Calculated properties

At the DFT-r2SCAN level, NaAl2O2(PO4) (space group C2/c) shows a ΔEf of -2.9 eV atom⁻¹.
At the DFT-r2SCAN level, Pr4Mn2As5 (space group P-3m1) shows a zz component of the Mn electric-field-gradient tensor in its principal axis system of -1.36 ×10²¹ V/m², a η of the EFG at Mn of 0.00, a magnitude of the Mn quadrupole coupling constant of 10.8 MHz and a highest Mn NQR frequency of 3.24 MHz.
At the DFT-r2SCAN level, FeB-type YNi (space group Pnma) shows a compression modulus of 82 GPa.
At the DFT-r2SCAN level, YPdZnIn (space group F-43m, cubic) shows an average atomic basin volume of yttrium from Bader analysis of 15.0 Å3, an average atomic basin volume of palladium from Bader analysis of 22.9 Å3, an average atomic basin volume of zinc from Bader analysis of 18.3 Å3 and an average atomic basin volume of indium from Bader analysis of 21.3 Å3.
At the r2SCAN+rVV10 level, Sr2PaScAs4 (space group P2/m, monoclinic) shows an average atomic basin volume of strontium from Bader analysis of 19.4 Å3, an average atomic basin volume of protactinium from Bader analysis of 21.2 Å3, an average atomic basin volume of scandium from Bader analysis of 11.9 Å3 and an average atomic basin volume of arsenic from Bader analysis of 34.8 Å3.
At the DFT-r2SCAN level, BaZnTeO5 (space group C2/c, monoclinic) shows a mass per unit volume of 5.91 g/cm^3.
According to r2SCAN+U, RbFeCr2O8 (space group Pnma) has a CBM effective mass of 15.00 m₀.
At the DFT-HSE06 level, KLi2AcAs2 (space group P-3m1, trigonal) shows a computed electronic band gap of 1.6 eV.
At the r2SCAN+rVV10 level, Y6GaTe3Se2 (space group C2/m, monoclinic) shows an average Bader charge of Y of 1.67 e, an average Bader charge of Ga of -2.34 e, an average Bader charge of Te of -1.47 e and an average Bader charge of Se of -1.63 e.
At the DFT-r2SCAN level, Au6Zn8Ge (space group R-3, rhombohedral) shows a free-carrier plasma energy without interband screening of 5.16 eV, a minimum principal-axis bare plasma energy ħω_p,min of 4.22 eV, an energy of the lowest-lying plasmon of 11.55 eV, a plasmonic quality factor −ε1/ε2 at 633 nm of 0.70, an αs (opaque sample) of 29 % and a luminous transmittance T_lum for a 10 nm thin film of 21 %.
At the r2SCAN+U level, Ag3UBr2F6 (space group C2/m, monoclinic) shows a b-axis hole effective mass of 1.5 m₀, a hole effective mass at 28 degrees from the direction perpendicular to the ab plane of 1.5 m₀ and a hole mass along an axis tilted 9° from [10−1] of 3.4 m₀.
At the DFT-r2SCAN level, AcScNpO6 (space group P-31c, trigonal) shows a CBM effective mass of 30.00 m₀.
At the r2SCAN shifted to the HSE06 gap level, Li3PdSc3O8 (space group R-3m, rhombohedral) shows a RI (long-wavelength limit) of 2.07, a high-frequency relative permittivity of 4.30, an index of refraction at 589 nm of 2.14, a birefringence in the long-wavelength limit of 0.177, a birefringence value (Δn) at λ = 589 nm of 0.199 and an Abbe number of 22.
At the r2SCAN+rVV10 level, GeIBr (space group P3m1, trigonal) shows a CBM effective mass of 0.39 m₀.
At the DFT-r2SCAN level, Mo12Ga2AlSi (space group Pmmm, orthorhombic) shows an Al 3p PDOS per atom integrated over occupied states of 2.2, an occupied Al 3p band center relative to the Fermi level of -3.29 eV, a Si 3p PDOS per atom integrated over occupied states of 2.8 and an occupied Si 3p band center relative to the Fermi level of -4.29 eV.
According to DFT-r2SCAN, YRuCu (space group Imma, orthorhombic) has a ρ × λ (worst axis) of 19.9 ×10⁻¹⁶ Ω m².
According to DFT-r2SCAN, LaNbPO (space group P4/nmm) has a DOS at EF of 0.47 per eV per atom.
According to DFT-r2SCAN, Ce5AmN6 (space group C2/m, monoclinic) has a PDOS(EF) of cerium 5d orbitals per eV per atom of Ce of 0.21, a PDOS(EF) of cerium 4f orbitals per eV per atom of Ce of 1.49, a PDOS(EF) of americium 6d orbitals per eV per atom of Am of 0.27, a PDOS(EF) of americium 5f orbitals per eV per atom of Am of 1.32 and a PDOS(EF) of nitrogen 2p orbitals per eV per atom of N of 0.041.
At the r2SCAN+rVV10 level, Cs2CaCl4 (space group I4/mmm) shows a distance between the nearest calcium and chlorine atoms of 2.66 Å and a distance between the nearest cesium and chlorine atoms of 3.40 Å.
At the r2SCAN shifted to the HSE06 gap level, RaCe2CoS5 (space group I4/mcm, tetragonal) shows a computed absorption edge offset above Eg of 0.00 eV, an energy at which direct absorption first reaches 10 per micrometre of 2.44 eV, a 589 nm absorption coefficient due to k-conserving transitions of 0.00 per μm and an ideal PCE at 0.5 μm absorber thickness (direct transitions only) of 14.5 %.
According to DFT-r2SCAN, Sc2Pd2Au (space group C2/c, monoclinic) has a real dielectric function ε1(633 nm) of -0.22 and an Im(ε) at 633 nm of 15.
At the r2SCAN+U level, Ca2MoO4F (space group C2/m) shows a modulus of rigidity of 65.3 GPa, a modulus of elasticity in tension of 163 GPa, a negative ratio of transverse to axial strain of 0.25, a mass per unit volume of 4.51 g/cm^3, a bulk modulus of elasticity of 102 GPa and a universal elastic anisotropy index of 1.3.
According to DFT-r2SCAN, Cs3As5O9 (space group P31m) has a Cs 5p PDOS per atom integrated over occupied states of 6.0, a centre of gravity of the occupied Cs 5p states with respect to the top of the valence band of -6.94 eV, an As 4s PDOS per atom integrated over occupied states of 1.3, a centre of gravity of the occupied As 4s states with respect to the top of the valence band of -6.96 eV, an As 4p PDOS per atom integrated over occupied states of 1.8 and a centre of gravity of the occupied As 4p states with respect to the top of the valence band of -3.64 eV.
According to DFT-r2SCAN, Nb2RhCu (space group P4/mmm) has a dip position in the reflection spectrum of 440 nm and a reflectivity at the bottom of the spectral dip of 51 %.